Computed values

Compound & Case & Theory & Remark & Soft-mode frequency along the a axis [cm^-1] & Soft TO mode frequency for E ∥ b [cm^-1] & Soft-mode frequency along the c axis [cm^-1] & Proportion of the ionic dielectric response along a arising from the soft phonon & Fractional soft-mode contribution to ε_ion along b & Soft-mode share of the c-axis lattice permittivity \\
\hline
SrZrO3 (perovskite, 8 f.u. cell, 1 In in place of Zr, 1 F in place of O) & lowest-energy configuration found, zero stress, space group P1, pseudocubic axes with a ≤ b ≤ c & PBEsol & the same calculation in r2SCAN+rVV10 missed its lab check; the cell is polar, so this may be a frozen ferroelectric's response & 199 & 208 & 112 & 0.11 & 0.17 & 0.18 \\
rutile TiO2 codoped with 1 B_Ti and 1 F_O per 16 f.u. & space group P1, lowest-energy configuration sampled, fully relaxed at zero pressure, a ≤ b in the parent rutile frame & r2SCAN+rVV10 & this method missed its lab check; the rutile cell can't hold a distortion that may lower it; the cell is polar, so this may be a frozen ferroelectric's response; undoped rutile TiO2 comes out much too soft & 78 & 87 & 83 & 0.25 & 0.16 & 0.25 \\
perovskite GdScO3 & (110) film at -2% biaxial strain, space group Pnma, pseudocubic axes a ≤ b & r2SCAN+rVV10 & this method missed its lab check; r2SCAN+rVV10 missed a lab check of how strain shifts anatase's soft mode & 172 & 172 & 131 & 0.27 & 0.27 & 0.64 \\